Computed values

Task: estimate the transition-state theory on HSE06-D3(BJ)//r2SCAN+rVV10 result for the reaction CoCp(CO)2 → Co(C5H5)(CO)* + CO (CoCp(CO)2 = dicarbonyl(cyclopentadienyl)cobalt) at a full inhibitor layer of bis(dimethylamino)dimethylsilane (bound by SiMe2(NMe2)2 + H* → SiC4H12N* + C2H7N; 0.7 per nm²) on methylated a-SiO2 representing SiOCH, with surface densities of 2.8 nm⁻² for Si-CH3 and 1.4 nm⁻² for OH (10 Pa gas pressure, 1.45 nm² cell) (remark: not checked against measurements; its electronic state is in doubt; one patch of a glass that a learned potential made; the slab may have a lower form; with estimated vibrations).
Answer: log10 of the site-normalized net reaction rate in s⁻¹ at 150 °C, with competing channels neglected -21.8, log10 of the site-normalized net reaction rate in s⁻¹ at 250 °C, with competing channels neglected -17.8 and log10 of the site-normalized net reaction rate in s⁻¹ at 350 °C, with competing channels neglected -15.0